DFT results

## ordered Sb1.5P2.5Ga (R3m, No. 160)
PET-OMat-S (machine-learned potential) results
remark: doubtful: it relaxed to a cell whose proportions differ from the given one's by over 8%
atomic volume: 28.1 Å³ per atom

## Sb2Se2Te, ultrathin sheet
DFT-PBE results
cell length a: 4.147 Å
⟨dNN⟩: 2.930 Å
geometric thickness (center to center of the outermost atoms): 6.995 Å
smallest first-neighbour distance of antimony: 2.826 Å
maximum first-shell bond length around antimony: 3.033 Å

## Al2InP2As (P3m1, No. 156)
GW (G₀W₀@PBE) results
calculated Eg: 1.93 eV

## MgZnO2 (P3m1), -1% uniaxial strain along [0001]
DFT-PBEsol results
cell length a: 3.273 Å
lattice parameter c: 15.25 Å
density ρ: 4.284 g/cm3
⟨dNN⟩: 1.971 Å
smallest first-neighbour distance of oxygen: 1.960 Å
maximum first-shell bond length around oxygen: 1.989 Å